Simulation summary

crystal; system; functional; remark; result
low-density a-InGaZnO4 (ρ = 5.24 g/cm³); "Ga atom (with a share of the trapped electrons; neighbours O at 1.87, 1.91 and 1.96 Å; nearest metal Zn at 2.45 Å; 3.39 Å from the defect) at an O vacancy (charge 0; the missing O was bonded to 2 In and 1 Ga; nearest metals In at 2.4 Å, In at 2.5 Å, Ga at 3.1 Å, Ga at 3.4 Å and In at 3.5 Å)"; r2SCAN ΔSCF; "not checked against measurements; a learned potential made the glass"; XPS chemical shift ΔE_b of the Ga 2p level relative to its mean in the defect-free film -0.69 eV
amorphous Ga2O3 (a-Ga2O3); "Ga atom (with a share of the trapped electrons; neighbours O at 1.92, 1.94 and 1.97 Å; nearest metal Ga at 2.87 Å; 1.43 Å from the defect) at an O vacancy (charge 0; the missing O was bonded to 4 Ga; nearest metals Ga at 1.4 Å, Ga at 2.0 Å, Ga at 2.1 Å, Ga at 2.2 Å and Ga at 3.4 Å)"; HSE06 ΔSCF on r2SCAN geometries; "not checked against measurements; a learned potential made the glass"; XPS chemical shift ΔE_b of the Ga 2p level relative to its mean in the defect-free film -1.01 eV
amorphous In-Ga-Zn oxide (In:Ga:Zn = 3:1:2); "Ga atom (neighbours O at 1.87, 1.89, 1.91, 1.97 and 2.07 Å; nearest metal Ga at 2.95 Å), defect-free, quenched sample 4"; r2SCAN ΔSCF; "not checked against measurements; a learned potential made the glass"; XPS chemical shift ΔE_b of the Ga 2p level relative to its mean in the defect-free film -0.30 eV
gallium zinc oxide (amorphous, 5 Ga per 1 Zn); "Ga atom (neighbours O at 1.85, 1.87 and 1.89 Å; H at 1.54 Å; nearest metal Ga at 3.02 Å; 1.54 Å from the defect) at interstitial H (charge -1; as H on metal; nearest metals Ga at 1.5 Å, Ga at 1.8 Å, Ga at 3.0 Å, Ga at 3.1 Å and Ga at 3.2 Å)"; r2SCAN ΔSCF; "not checked against measurements; a learned potential made the glass; usually not the lowest form at this charge; without the cell's charged background, about 0.2 eV higher per unit of positive charge"; XPS chemical shift ΔE_b of the Ga 2p level relative to its mean in the defect-free film -0.23 eV
Al2O3 on cation-terminated In0.5Ga0.5As(001); "Ga atom (bonded to 3 As at 2.38 to 2.45 Å; 3.1 Å from the defect's centre; 3.1 Å into the In0.5Ga0.5As from the interface) at an As vacancy (charge +1; 4.8 Å into the In0.5Ga0.5As from the interface) in a stack"; PBEsol ΔSCF on HSE06 geometries; "atoms' shifts narrowly missed their lab check; one small model of the interface; the alloy is an ordered stand-in"; "Ga 2p core-level shift relative to the mean binding energy inside defect-free In0.5Ga0.5As 0.47 eV; Ga 2p ΔBE (initial-state part, ref. mean BE inside In0.5Ga0.5As without the defect) 0.53 eV; contribution of final-state effects to the gallium 2p XPS peak shift from the mean position inside the In0.5Ga0.5As without the defect -0.06 eV"
a-HfO2/a-InGa3Zn2O8 stack; "Ga atom (bonded to 5 O at 1.85 to 2.21 Å; 6.8 Å into the amorphous InGa3Zn2O8 from the interface) in a stack"; PBEsol ΔSCF on HSE06 geometries; "atoms' shifts narrowly missed their lab check; one small model of the interface"; "Ga 2p chemical shift from the average binding energy in the bulk-like region of the amorphous InGa3Zn2O8 0.30 eV; initial-state component of the gallium 2p chemical shift from the mean peak position inside the amorphous InGa3Zn2O8 0.29 eV; final-state (relaxation) component of the Ga 2p chemical shift referenced to the mean peak position inside the amorphous InGa3Zn2O8 0.01 eV"
amorphous mixed oxide of indium, gallium and zinc in the atomic proportions 1:3:2; "Ga atom (neighbours O at 1.84, 1.88, 1.94, 1.99 and 2.08 Å; nearest metal Ga at 2.84 Å), defect-free, quenched sample 3"; LAK ΔSCF on r2SCAN geometries; "not checked against measurements; a learned potential made the glass"; XPS chemical shift ΔE_b of the Ga 2p level relative to its mean in the defect-free film 0.16 eV
amorphous mixed oxide of indium, gallium and zinc in the atomic proportions 1:2:1; "Ga atom (with a share of the trapped electrons; neighbours O at 1.84, 1.86 and 1.99 Å; nearest metal Ga at 2.47 Å; 1.64 Å from the defect) at an O vacancy (charge 0; the missing O was bonded to 3 Ga; nearest metals Ga at 1.6 Å, Ga at 1.6 Å, Ga at 2.4 Å, Ga at 3.2 Å and Zn at 3.4 Å)"; r2SCAN ΔSCF; "not checked against measurements; a learned potential made the glass"; XPS chemical shift ΔE_b of the Ga 2p level relative to its mean in the defect-free film -0.52 eV
amorphous mixed oxide of indium, gallium and zinc in the atomic proportions 1:1:2; "Ga atom (with a share of the trapped electrons; neighbours O at 1.88, 1.90 and 1.91 Å; nearest metal Zn at 2.68 Å; 1.43 Å from the defect) at an O vacancy (charge 0; the missing O was bonded to 1 Ga and 3 Zn; nearest metals Ga at 1.4 Å, Zn at 1.7 Å, Zn at 2.0 Å, Zn at 2.2 Å and In at 2.9 Å)"; r2SCAN ΔSCF; "not checked against measurements; a learned potential made the glass"; XPS chemical shift ΔE_b of the Ga 2p level relative to its mean in the defect-free film -0.53 eV
α-gallium(III) nitride; As_N-V_N pair, charge +1, atom: Ga with 2 N at 1.96 Å, 1 As at 2.28 Å and 1 Ga at 2.69 Å, 1.7 Å from the defect; PBEsol ΔSCF on r2SCAN geometries; such values missed their lab check, which had only other elements; Ga 2p core-level shift relative to the perfect crystal 0.34 eV
ZB gallium(III) arsenide; Zr_Ga, charge +1, atom: Ga with 4 As at 2.44 to 2.48 Å, 4.1 Å from the defect; HSE06 ΔSCF on r2SCAN geometries; "such values missed their lab check, which had only other elements; one k-point can split like atoms by about 0.3 eV"; Ga 2p core-level shift relative to the perfect crystal 0.28 eV
amorphous mixed oxide of indium, gallium and zinc in the atomic proportions 2:1:2; "Ga atom (neighbours O at 1.89, 1.90, 1.92 and 2.10 Å; H at 1.71 Å; nearest metal In at 3.11 Å; 1.71 Å from the defect) at an O vacancy holding one H (charge +1; as H on metal; the missing O was bonded to 3 In and 1 Ga; nearest metals Ga at 1.9 Å, In at 2.2 Å, In at 2.4 Å, In at 2.5 Å and Ga at 3.4 Å)"; LAK ΔSCF on r2SCAN geometries; "not checked against measurements; a learned potential made the glass; without the cell's charged background, about 0.2 eV higher per unit of positive charge"; XPS chemical shift ΔE_b of the Ga 2p level relative to its mean in the defect-free film 0.39 eV
pseudomorphic Al0.25Ga0.75N/GaN(0001); "Ga atom (bonded to 1 H at 1.84 Å and 4 N at 1.98 to 2.04 Å; bonded to the added H; 4.2 Å into the Al0.25Ga0.75N from the interface at the Ga face (0001) of GaN) (the lower in binding energy of 2 such) at interstitial H (charge -1; 4.8 Å into the Al0.25Ga0.75N from the interface at the Ga face (0001) of GaN) in a stack"; HSE06 ΔSCF; "atoms' shifts narrowly missed their lab check; one small model of the interface; the alloy is an ordered stand-in; includes this model's interface dipole"; Ga 2p core-level shift relative to the mean binding energy inside defect-free GaN -0.59 eV